DFT results

Formula, Space group, Method, Result
Nb3S4, P-3m1, r2SCAN+rVV10, plasma frequency 4.05 eV; rms Fermi velocity 6.12 ×10⁵ m/s; resistivity times mean free path 19.1 ×10⁻¹⁶ Ω m²; lowest plasma frequency 1.29 eV; highest plasma frequency 4.88 eV; resistivity times mean free path along best axis 13.3 ×10⁻¹⁶ Ω m²
Fe2Pd3Pt2, C2/m, DFT-r2SCAN, plasma frequency 4.30 eV; rms Fermi velocity 4.26 ×10⁵ m/s; resistivity times mean free path 15.1 ×10⁻¹⁶ Ω m²; lowest plasma frequency 4.06 eV; highest plasma frequency 4.69 eV; resistivity times mean free path along best axis 13.1 ×10⁻¹⁶ Ω m²
cubic Rh4CaAs12, "Im-3, #204", DFT-r2SCAN, plasma frequency 2.00 eV; rms Fermi velocity 2.58 ×10⁵ m/s; resistivity times mean free path 34.2 ×10⁻¹⁶ Ω m²
cubic InMn3C, "Pm-3m, #221", DFT-r2SCAN, plasma frequency 2.32 eV; rms Fermi velocity 2.48 ×10⁵ m/s; resistivity times mean free path 23.5 ×10⁻¹⁶ Ω m²
monoclinic TcAg3Br2F6, "C2/m, #12", DFT-r2SCAN, plasma frequency 1.18 eV; rms Fermi velocity 1.35 ×10⁵ m/s; resistivity times mean free path 54.5 ×10⁻¹⁶ Ω m²; lowest plasma frequency 0.69 eV; highest plasma frequency 1.51 eV; resistivity times mean free path along best axis 37.5 ×10⁻¹⁶ Ω m²
hexagonal Hf4GeC2As, "P-6m2, #187", DFT-r2SCAN, plasma frequency 3.59 eV; rms Fermi velocity 5.22 ×10⁵ m/s; resistivity times mean free path 21.0 ×10⁻¹⁶ Ω m²; lowest plasma frequency 2.16 eV; highest plasma frequency 4.12 eV; resistivity times mean free path along best axis 16.3 ×10⁻¹⁶ Ω m²
monoclinic ordered IrGe0.5Si0.5, "P2_1/m, #11", DFT-r2SCAN, plasma frequency 4.48 eV; rms Fermi velocity 4.69 ×10⁵ m/s; resistivity times mean free path 12.8 ×10⁻¹⁶ Ω m²; lowest plasma frequency 2.57 eV; highest plasma frequency 6.28 eV; resistivity times mean free path along best axis 7.69 ×10⁻¹⁶ Ω m²
orthorhombic ZnAuSr2, "Amm2, #38", DFT-r2SCAN, plasma frequency 3.82 eV; rms Fermi velocity 5.18 ×10⁵ m/s; resistivity times mean free path 20.2 ×10⁻¹⁶ Ω m²; lowest plasma frequency 2.96 eV; highest plasma frequency 4.57 eV; resistivity times mean free path along best axis 15.6 ×10⁻¹⁶ Ω m²
monoclinic AuIr2Y6Te3, "C2/m, #12", r2SCAN+rVV10, plasma frequency 2.80 eV; rms Fermi velocity 4.27 ×10⁵ m/s; resistivity times mean free path 29.2 ×10⁻¹⁶ Ω m²; lowest plasma frequency 2.68 eV; highest plasma frequency 3.03 eV; resistivity times mean free path along best axis 26.1 ×10⁻¹⁶ Ω m²
monoclinic Ag2Ca6N, "P2_1/c, #14", DFT-r2SCAN, plasma frequency 2.51 eV; rms Fermi velocity 3.92 ×10⁵ m/s; resistivity times mean free path 33.3 ×10⁻¹⁶ Ω m²; lowest plasma frequency 2.35 eV; highest plasma frequency 2.59 eV; resistivity times mean free path along best axis 31.2 ×10⁻¹⁶ Ω m²
orthorhombic Ba3PBr2, "Fddd, #70", r2SCAN+rVV10, plasma frequency 2.85 eV; rms Fermi velocity 5.59 ×10⁵ m/s; resistivity times mean free path 35.2 ×10⁻¹⁶ Ω m²; lowest plasma frequency 2.74 eV; highest plasma frequency 2.92 eV; resistivity times mean free path along best axis 33.2 ×10⁻¹⁶ Ω m²
tetragonal Sn2CuZr, "P4/nmm, #129", DFT-r2SCAN, plasma frequency 4.44 eV; rms Fermi velocity 5.64 ×10⁵ m/s; resistivity times mean free path 15.1 ×10⁻¹⁶ Ω m²; lowest plasma frequency 3.59 eV; highest plasma frequency 4.80 eV; resistivity times mean free path along best axis 13.3 ×10⁻¹⁶ Ω m²